Calculated properties

Ba2PdH4 (space group Pnma, #62), (112) surface by r²SCAN+rVV10 → surface energy 0.66 J/m²
ScWC (space group Imma, #74), (121) surface by DFT (PBEsol) → surface energy 2.41 J/m²
SnS2 (space group Fd-3m, #227), (311) surface by r²SCAN+rVV10 → surface energy 0.56 J/m²
Cd3Al2Sn3As8 (space group P-42m, #111), (001) surface by r²SCAN+rVV10 → surface energy 0.73 J/m²
Ti2GaN MAX phase, (10-11) surface by r2SCAN meta-GGA → surface energy 2.01 J/m²
Bi3SBr7 (space group P3m1), (11-20) surface by r²SCAN+D4 → surface energy 0.33 J/m²
AlIrO4 (space group Cmmm, #65), (010) surface by r2SCAN meta-GGA → surface energy 0.92 J/m²
Tl2SiO5 (space group C2/c, #15), (10-1) surface by r2SCAN meta-GGA → surface energy 0.68 J/m²